HSE06 on r2SCAN geometries run on an extra Rh atom in amorphous ZrSiO4, charge +2, Fermi level at mid-gap, mean over cells' lowest sites (remark: not checked against measurements; a learned potential made the glass) finished: incorporation energy relative to an isolated Rh atom = -2.87 eV
r2SCAN+rVV10 on rescaled r2SCAN geometries run on titanium silicide TiSi2 [Cmcm], Br_i, most stable configuration, Br on the site of a displaced Si atom, 6 Ti and 7 Si neighboring Br, host Si left off lattice positions, relative to Br2 gas (remark: not checked against measurements; the lowest interstitial has a host atom off its site, which may take a high barrier to reach) finished: heat of solution without zero-point correction = 7.23 eV, energy of dissolution (r2SCAN ZPVE included) = 7.25 eV
optB86b-vdW on r2SCAN geometries run on Ni2Si [Pnma], interstitial Ag (remark: not checked against measurements; the whole cell distorts, so it may depend on the cell's size; it pushes an atom of Ni off its site) finished: dissolution energy of Ag, referenced to bulk Ag = 4.44 eV
optB86b-vdW on r2SCAN geometries run on hafnium carbide HfC [Fm-3m], Mg_i (remark: not checked against measurements) finished: dissolution energy of Mg, referenced to bulk Mg = 7.73 eV
RPBE on r2SCAN geometries run on Ag [Fm-3m], Ru_Ag (remark: not checked against measurements) finished: dissolution energy of Ru, referenced to bulk Ru = 2.00 eV
DFT (r2SCAN) run on molybdenum phosphide MoP [P-6m2], C trapped at a vacancy of P, C with 6 Mo neighbors, incl. vacancy formation, μ_C from diamond, μ_P from pure P (remark: not checked against measurements) finished: heat of solution without zero-point correction = 2.34 eV
DFT (r2SCAN) run on an extra Zr atom in amorphous HfO2, charge +1, Fermi level at mid-gap, mean over cells' lowest sites (remark: not checked against measurements; a learned potential made the glass; charge or spin leaves the guest in some cells) finished: E_sol (ref. bulk Zr) = -0.59 eV, incorporation energy relative to an isolated Zr atom = -6.26 eV
PBEsol on rescaled r2SCAN geometries run on cobalt silicide CoSi2 [Fm-3m], Ar trapped at a vacancy of Si, Ar adjacent to 4 Co and 6 Si, E_f(vacancy) included, reference states: Ar gas for the solute, pure Si for the removed atom (remark: not checked against measurements) finished: heat of solution without zero-point correction = 7.35 eV, energy of dissolution (r2SCAN ZPVE included) = 7.39 eV
PBEsol on r2SCAN geometries run on an extra Rh atom in amorphous La2O3, charge +3, Fermi level at mid-gap, mean over cells' lowest sites (remark: not checked against measurements; a learned potential made the glass; the glass settled further in some cells) finished: E_sol (ref. bulk Rh) = 2.86 eV, incorporation energy relative to an isolated Rh atom = -3.81 eV
HSE06 on r2SCAN geometries run on extra nickel atom in compacted amorphous SiO2, net charge -1, Fermi energy at midgap, cell average over ground-state sites (remark: not checked against measurements; the glass is a bond-switching model) finished: incorporation energy relative to an isolated Ni atom = 0.86 eV
r2SCAN+rVV10 on r2SCAN geometries run on Mn interstitial in a-Si2N2O, in the 0 charge state, mean over the most stable site of each cell (remark: not checked against measurements; a learned potential made the glass; the guest binds to a flaw of the glass in some cells; the glass settled further in some cells) finished: E_sol (ref. bulk Mn) = 0.41 eV, incorporation energy relative to an isolated Mn atom = -3.04 eV
DFT (r2SCAN) run on zirconium carbide ZrC [Fm-3m], Sc_Zr, chemical potentials bounded by the elemental phases or spontaneous vacancy formation, competing compounds not considered (remark: not checked against measurements) finished: heat of solution of bulk scandium at the Zr-rich limit = -0.02 eV, heat of solution of bulk scandium at the C-rich limit = -1.16 eV
r2SCAN+rVV10 on rescaled r2SCAN geometries run on hafnium boride HfB2 [P6/mmm], N trapped at a vacancy of B, N coordinated by 2 B, vacancy formation energy included, N referenced to gas-phase N2 and removed B to elemental B (remark: not checked against measurements) finished: heat of solution without zero-point correction = 3.66 eV, energy of dissolution (r2SCAN ZPVE included) = 3.65 eV
PBEsol on r2SCAN geometries run on Ni-Al compound NiAl [Pm-3m], Os_Ni (remark: not checked against measurements) finished: defect formation energy of dissolved Os, chemical potentials fixed by bulk Os and bulk Ni = 0.71 eV
HSE06 on r2SCAN geometries run on Mo interstitial in a-GeSe, net charge +3, Fermi energy at midgap, cell average over ground-state sites (remark: not checked against measurements; a learned potential made the glass) finished: incorporation energy relative to an isolated Mo atom = -4.20 eV
PBEsol on r2SCAN geometries run on niobium nitride Nb4N3 [I4/mmm], K_Nb, lowest-energy inequivalent site (remark: not checked against measurements) finished: defect formation energy of dissolved K, chemical potentials fixed by bulk K and bulk Nb = 4.43 eV